Simulation summary

Ga7Cu16TlB8S32 [P-4, tetragonal] / r2SCANh / net magnetic moment 0.00 μB per atom
BaTi6O13 (barium hexatitanate) [P-1, triclinic] / r2SCAN / net magnetic moment 0.00 μB per atom
Rb3GdSc2O6 [C2/m] / r2SCAN (remark: the magnetic order is undecided) / net magnetic moment 0.58 μB per atom
Th3O4Te2 [I4/mmm, tetragonal] / r2SCAN+rVV10 / net magnetic moment 0.00 μB per atom
GdIn17Se9S9 [P3m1] / r2SCAN+rVV10 (remark: the magnetic order is undecided) / net magnetic moment 0.19 μB per atom
Cs18O5Te3 [P21/m] / r2SCAN / net magnetic moment 0.00 μB per atom
NaBi3O8 [Cmmm] / r2SCAN+rVV10 / net magnetic moment 0.00 μB per atom
Mg15ZnO16 [F-43m] / r2SCAN0 / net magnetic moment 0.00 μB per atom
Sc3Cs4O6 [P-31m, trigonal] / r2SCAN (remark: the magnetic order is undecided) / net magnetic moment 0.08 μB per atom
Gd3Si6N11 [P4bm, tetragonal] / r2SCAN+rVV10 (remark: the magnetic order is undecided) / net magnetic moment 0.35 μB per atom
ThMn12-type YFe12 [I4/mmm] / r2SCAN / net magnetic moment 2.34 μB per atom
Sn5ZnHg6Cu11BTe24 [P1, triclinic] / r2SCAN / net magnetic moment 0.00 μB per atom